| formula | method | remark | zero-frequency dielectric constant |
|---|---|---|---|
| Ge–As–Sb–Se glass (29 at.% Ge, 17 at.% As, 24 at.% Sb and 30 at.% Se) | r2SCAN meta-GGA | a learned potential made the glass | 23.0 |
| Sn0.65Al0.3In0.05Ox glass | r2SCAN meta-GGA | a learned potential made the glass | 13.8 |
| Zr-Hf-O-N glass (cation ratio Zr:Hf = 56:44, N/(N+O) = 0.23) | r2SCAN meta-GGA | a learned potential made the glass | 24.4 |
| Hf-Zr-Si-O-N glass (cation ratio Hf:Zr:Si = 48:35:17, N/(N+O) = 0.47) | r2SCAN meta-GGA | a learned potential made the glass | 24.1 |
| Ti0.62Mg0.38Ox glass | r2SCAN meta-GGA | a learned potential made the glass | 22.1 |
| indium aluminum gallium oxide glass (Al/(In+Al+Ga) = 0.2, Ga/(In+Al+Ga) = 0.16) | r2SCAN meta-GGA | a learned potential made the glass | 13.7 |
| Y0.7Al0.11Zr0.1Hf0.09Ox glass | r2SCAN meta-GGA | a learned potential made the glass | 18.3 |
| Hf-Al-O-N glass (cation ratio Hf:Al = 64:36, N/(N+O) = 0.5) | r2SCAN meta-GGA | a learned potential made the glass | 18.9 |
| amorphous Si12S59Se29 | r2SCAN meta-GGA | a learned potential made the glass | 5.17 |
| Ta0.52Ga0.26Ti0.22Ox glass | r2SCAN meta-GGA | a learned potential made the glass | 17.6 |
| Si-Mg-O-N glass (cation ratio Si:Mg = 72:28, N/(N+O) = 0.4) | r2SCAN meta-GGA | a learned potential made the glass | 7.74 |
| ZrAlOx glass (Zr:Al = 89:11) | r2SCAN meta-GGA | a learned potential made the glass | 21.4 |
| ZnAlOx glass (Zn:Al = 78:22) | r2SCAN meta-GGA | a learned potential made the glass | 10.8 |
| Ge–As–Te–Se glass (21 at.% Ge, 13 at.% As, 45 at.% Te and 21 at.% Se) | r2SCAN meta-GGA | a learned potential made the glass | 19.6 |
| amorphous Hf80Al11Zr9 oxynitride with 19% N | r2SCAN meta-GGA | a learned potential made the glass | 19.9 |
| Sn0.75W0.15Ga0.1Ox glass | r2SCAN meta-GGA | a learned potential made the glass | 14.1 |
| Sr0.4Ta0.38Hf0.22Ox glass | r2SCAN meta-GGA | a learned potential made the glass | 14.2 |
| Si0.56Ca0.44Ox glass | r2SCAN meta-GGA | a learned potential made the glass | 7.51 |
| amorphous Si59B16P14Li11 oxide | r2SCAN meta-GGA | a learned potential made the glass | 4.12 |
| amorphous Sn70Ge30 oxide | r2SCAN meta-GGA | a learned potential made the glass | 12.9 |
| Al0.5Ti0.25Ta0.2Hf0.05Ox glass | r2SCAN meta-GGA | a learned potential made the glass | 15.1 |
| amorphous Sn41Zn40In11Ga8 oxide | r2SCAN meta-GGA | a learned potential made the glass | 14.0 |
| amorphous Al73B11Si8Ti8 oxide | r2SCAN meta-GGA | a learned potential made the glass | 7.95 |
| amorphous In59Sn22W19 oxide | r2SCAN meta-GGA | a learned potential made the glass | 18.0 |
| lanthanum scandium oxide glass (Sc/(La+Sc) = 0.5) | r2SCAN meta-GGA | a learned potential made the glass | 23.7 |
| amorphous Si46Ba22Al16Zr16 oxide | r2SCAN meta-GGA | a learned potential made the glass | 9.41 |
| amorphous Al51Ge28Si21 oxide | r2SCAN meta-GGA | a learned potential made the glass | 6.95 |
| amorphous Zr60Ba40 oxide | r2SCAN meta-GGA | a learned potential made the glass | 18.7 |
| amorphous Zr56Y44 oxynitride with 48% N | r2SCAN meta-GGA | a learned potential made the glass | 24.2 |
| Y0.7Zr0.18Ti0.12Ox glass | r2SCAN meta-GGA | a learned potential made the glass | 20.0 |
| B-Si-O-N glass (cation ratio B:Si = 50:50, N/(N+O) = 0.22) | r2SCAN meta-GGA | a learned potential made the glass | 4.22 |
| In-Ga-O glass (cation ratio In:Ga = 75:25) | r2SCAN meta-GGA | a learned potential made the glass | 16.2 |